Simulation summary

[rev-vdW-DF2] SiFI₂* on Si-terminated NiSi₂(111) (remark: this method missed its lab check): formation energy referenced to gas-phase HF, SiH₄, HI and H₂ = -3.61 eV
[ωB97M-V/SMD//B3LYP-D4 with no outer waters] the aqueous conversion of [Ga(C10H12N2O8)]⁻ (distorted octahedral, singlet, ligand bound by 2 amine N and 4 carboxyl O) to [Ga(C10H12N2O8)(H2O)]⁻ (octahedral, singlet, ligand bound by 2 amine N and 3 carboxyl O), balanced by liquid water; ligand, in any protonation state: ethylenediaminetetraacetate (remark: not checked against measurements): standard-state Gibbs free energy change (25 °C) = 27.6 kJ mol⁻¹
[RPBE on rescaled rev-vdW-DF2 geometries] substitutional C at the Ti site 4.7 Å below the Si-terminated C54-TiSi₂(111) surface, lattice parameters a < b < c, C moves off the lattice site on relaxation (remark: the same calculation in rev-vdW-DF2 missed its lab check on pure metals; the clean surface is partly reconstructed; metastable, as a structure with a displaced host atom lies lower): substitution energy E_subst with CH₄ gas minus 2 H₂ as the C source and solid Ti as the Ti sink = 6.43 eV
[transition-state theory on r²SCAN+rVV10] OH-covered wurtzite CoO(0001) (5.7 bridging OH/nm²) as a model for the native oxide on Co, reaction C6H6N* + H* → aniline at a full inhibitor layer of aniline (bound by aniline + OH* → C6H6N* + H2O; 3.6 per nm²), 1.40 nm² periodic slab model (remark: this method missed its lab check on layers' densities and losses; a lower path may exist; other bonds change too): log10 of the net rate per site in s⁻¹ at 150 °C, ignoring competing reactions = -4.8, log10 of the net rate per site in s⁻¹ at 250 °C, ignoring competing reactions = -0.4, log10 of the net rate per site in s⁻¹ at 350 °C, ignoring competing reactions = 2.5, log10 of the net rate per site in s⁻¹ at 450 °C, ignoring competing reactions = 4.6
[ωB97M-V//ωB97X-D3(BJ)] intermediate minimum on the potential energy surface for the gas-phase ligand exchange MoOCl₃ + AlH₃ → MoH(O)Cl₂ + AlH₂Cl, doublet, with both the old and the new bonds (remark: not checked against measurements): H − H(separated reactants) at 298 K = -149.9 kJ mol⁻¹
[r²SCAN-D4//ωB97X-D3(BJ)] gaseous MoO2F, name: fluorodioxomolybdenum (remark: not checked against measurements): vertical ionisation energy (VIE) = 9.75 eV, first adiabatic ionization energy = 9.47 eV, vertical electron affinity = 1.78 eV, adiabatic electron affinity = 2.07 eV, first VDE of the corresponding monoanion = 2.18 eV
[r²SCAN+rVV10] P42/nmc-phase Hf₀.₅Zr₀.₅O₂ whose cation sites are 3.12% Ba and whose O sites are 1.56% vacant, the vacancies compensating the dopant, in-plane lattice fixed to the polar phase's (001) plane at +3% biaxial strain, most stable orientation of this phase, one Zr₁₆Hf₁₅BaO₆₃ special quasirandom structure (remark: the tetragonal cell is distorted, and is tetragonal only on average): calculated density = 7.682 g/cm3, effective polar phonon frequency = 236 cm^-1
[r²SCAN-D4//ωB97X-D3(BJ)] gas-phase dissociative electron attachment e⁻ + AlMe2(OAc) → AlMe2 + OAc⁻ (remark: not checked against measurements): Eth (thermochemical, 0 K) = 2.74 eV
[r²SCAN + spin-orbit coupling + Boltzmann transport with a constant mean free path] I (space group Immm), r2SCAN structure, axes a < b < c (remark: the same calculation in r2SCAN missed its lab check; without dispersion, so weakly bound layers or chains may lie too far apart; the lattice has imaginary phonons at 295 K in one or more functionals; so anisotropic that a polycrystal's value can lie far from the mean; numerically unsure, as it hardly conducts in one direction): Hall carrier density at 295 K from the absolute value of the average Hall coefficient = 1.45 ×10²² cm⁻³
[PBEsol on HSE06 geometries] ZrHfO₄ (space group Pc, #7), nitrogen in an interstitial position (Nᵢ), polar orthorhombic phase, Hf and Zr in alternate (001) planes, charge -2, spin 1/2, about C1 symmetry, nucleus: Zr with 7 O at 2.08 to 2.49 Å and 1 N at 2.27 Å, 2.27 Å from the atom with the most spin (remark: this charge is never the stable one; the isotropic part lacks core polarization): anisotropic component (A∥ − A_iso)/2 of the ⁹¹Zr hyperfine tensor = -1.92 MHz
[r2SCAN] α-Al₂O₃, hydrogen at the oxygen position (H(O)): nearest-neighbor H-Al distance (charge state 0) = 1.64 Å, H dopant offset from the lattice site at q = 0 = 0.39 Å, nearest-neighbor H-Al distance (charge state -1) = 1.61 Å, H dopant offset from the lattice site at q = -1 = 1.74 Å
[PBE0-D3(BJ)] gas-phase reaction Si(NMe2)3(hfac) → Si(NMe2)3 + hfac, hfac: hexafluoroacetylacetonato (remark: not checked against measurements): BDE at 298 K = 444.3 kJ mol⁻¹, reaction entropy at 298 K and 1 bar = 235 J/(mol K)